DFT (LDA) run on GaBNSb [P3m1] finished: density of states within about 0.2 eV of the Fermi energy = 0.132 states/eV per atom
DFT-PBE run on V₄ZnPbC₂ [P6̄m2], in the unit cell of Ti₄ZnPbC₂ finished: mean NN distance = 2.315 Å, V-site bond length averaged over the 3 nearest neighbours = 2.068 Å
EAM (force field) run on NiAgCu₂ [P4mm] finished: bulk elastic modulus = 113 GPa
DFT-PBE run on Li₆PbO₅ [I4mm] finished: reciprocal of the direction-averaged inverse hole effective mass = 1.629 m₀
DFT-PBEsol run on Na₂TiO₃ [C2/c], +1% uniaxial deformation along [001], cell otherwise fixed finished: mean NN distance = 2.074 Å, d_min(Ti–first shell) = 1.973 Å, longest Ti–neighbour distance in the first coordination sphere = 2.013 Å
DFT-PBE run on Al₃PAs₂ [I4̄m2], +3.6% uniaxial deformation along [001], cell otherwise fixed finished: frequency of the lowest Γ-point optical mode (negative values denote imaginary frequencies) = 94.47 1/cm, average high-frequency dielectric constant = 9.310
DFT-PBE run on GeSi2O6 [C2], +2.4% uniaxial strain along [001] finished: CBM effective mass = 0.54 m₀
DFT-PBEsol run on vanadium(III) nitride [P6₃/mmc], in the unit cell of MoN finished: density of states within about 0.2 eV of the Fermi energy = 0.426 states/eV per atom
DFT-PBE run on H₂PbRu₂As₂O₁₀ [C2/m] (remark: not the ground state) finished: a-axis length = 9.400 Å, b-axis lattice constant = 6.492 Å, c = 7.632 Å, calculated density = 5.722 g/cm³, mean NN distance = 1.650 Å, lattice parameter β (conventional cell) = 116.0 °
DFT-PBE run on CdHg₃STe₃ [Pmm2] finished: a-axis length = 4.591 Å, b-axis lattice constant = 9.202 Å, c = 6.454 Å, calculated density = 6.877 g/cm³, mean NN distance = 2.741 Å, d_min(Te–first shell) = 2.841 Å
PBE+D3(BJ) run on cupric selenide [P4/nmm], +2.4% (001) biaxial strain finished: a-axis length = 3.798 Å, c = 5.124 Å, calculated density = 6.403 g/cm³, mean NN distance = 2.428 Å, d_min(Cu–first shell) = 2.428 Å, longest Cu–neighbour distance in the first coordination sphere = 2.686 Å; vs experiment: unstrained CuSe (klockmannite, P63/mmc): density 6.12 g/cm³ (calculated from X-ray cell)
GW (G0W0 from PBE) run on Al4PAs3 [Cm] finished: calculated minimum direct band gap = 2.559 eV